Simulation summary

tetragonal CaAl₄ in I4/mmm, tetragonal (0.2 at.% excess Al) was studied in r²SCAN + transition-state theory with r²SCAN vibrations (remark: this method missed its lab check on diffusion in compounds; a lower path may exist), where its Arrhenius activation energy of the basal-plane mass-transport diffusion coefficient of Ca (not the tracer coefficient) at 300 °C equals 1.84 eV, its log10 D of Ca (D in cm²/s, net transport, not tracer) at 100 °C, perpendicular to the c axis equals -32.0, its log10 D of Ca (D in cm²/s, net transport, not tracer) at 300 °C, perpendicular to the c axis equals -22.7, its log10 D of Ca (D in cm²/s, net transport, not tracer) at 400 °C, perpendicular to the c axis equals -20.4, its basal-plane Arrhenius prefactor of the net-transport diffusivity of Ca, not tracer equals 3e-07 cm²/s and its activation volume for net-transport (non-tracer) diffusion of Ca in the basal plane equals 0.93 atomic volumes.